Computed values

rev-vdW-DF2 run on elementary step CH2CHCH* → CHCHCH* + H* at the Al/Co-terminated (110) surface of CoAl (remark: this method missed its lab check) finished: barrier height from the adsorbed reactant to the transition state = 0.41 eV
transition-state theory on rev-vdW-DF2//r2SCAN+rVV10 run on amorphous RuO2 film on Ru(0001) bearing 3.8 OH/nm² (model of the native oxide on Ru), reaction O-H* + Hf(NMe2)4 → O-Hf(NMe2)3* + HNMe2 (Hf(NMe2)4 = tetrakis(dimethylamido)hafnium) at a full inhibitor layer of acetic acid (bound by AcOH + OH* → C2H3O2* + H2O; 3.8 per nm²), less one molecule per cell,, 1.57 nm² surface unit cell, gas-phase pressure of 10 Pa (remark: not checked against measurements; from a constrained structure, not a true saddle; its electronic state is in doubt; one patch of a glass that a learned potential made; other bonds change too; the reference layer relaxed to a lower form; with estimated vibrations) finished: base-10 logarithm of the reverse rate coefficient in s⁻¹ at 250 °C = 12.5, log10 of the reaction probability per surface collision at 250 °C = 0.0
ωB97M-V//PBE0-D3(BJ) run on the gas-phase reaction CrI2 → CrI + I finished: BDE at 298 K = 219.4 kJ mol⁻¹, Gibbs free energy change of the reaction at 298 K and 1 bar = 187 kJ mol⁻¹, Gibbs free energy change of the reaction at 500 K and 1 bar = 164 kJ mol⁻¹, Gibbs free energy change of the reaction at 700 K and 1 bar = 140 kJ mol⁻¹
PBE0-D3(BJ)/SMD//B3LYP-D4 run on the aqueous cleavage of the Si-Si bond of SiH3-SiH3 (a cluster model of silicon) by water (helped by ethylenediamine), 3 further explicit waters, etchant at 1 mol/L, associative path (remark: this method missed its lab check; the change with temperature is unreliable) finished: log10 of the reaction rate per bond in 1/s from the Eyring equation at 80 °C with 1 M etchant = 1.6
transition-state theory on r2SCAN+rVV10 (no better than guessing on published processes) run on bare W(110) versus amorphous Si3N4 with 4.3 NH2 and 4.3 NH per nm², initial uptake of dichlorobis(cyclopentadienyl)hafnium after the inhibitor aniline (100 Pa; a full layer wherever it stays), precursor at 10 Pa (remark: this method missed its lab check on sticking probabilities; first steps on ideal surfaces, not a film's selectivity; one patch of a glass that a learned potential made; the reference surface relaxed to a lower form; the slab has a lower form; this approach missed its lab check on selectivity; uptake on W(110) may be too high) finished: log10 of the uptake selectivity for W(110) over Si3N4 (ratio of rates) at 150 °C = 8.2, log10 of the uptake selectivity for W(110) over Si3N4 (ratio of rates) at 250 °C = 6.9, log10 of the uptake selectivity for W(110) over Si3N4 (ratio of rates) at 350 °C = 5.8
B3LYP-D4/C-PCM with no outer waters run on [Au(C2H3N3)(H2O)]⁺ in aqueous solution, linear, singlet, ligand bound by 1 ring N, protonated at ring N; ligand, in any protonation state: 1,2,4-triazole finished: r(Au–N_ring) = 2.012 Å, Au–O(H2O) bond length = 2.084 Å
r2SCAN+rVV10 run on one Pt atom on free-standing monolayer h-BN with a 21.8° tilt boundary of pentagons and heptagons, with B-B bonds, where it lands from above, in a periodic sheet of 96 atoms (remark: the cell has a second, opposite boundary) finished: HOMO energy relative to the vacuum level on the atom's side = -5.25 eV, LUMO level, with the atom-side vacuum level as zero = -2.52 eV
r2SCAN meta-GGA run on Cu2O (Pn-3m), As on Cu's site (remark: this charge state isn't settled) finished: Bader charge on As for defect charge state q = +2 = 0.63 e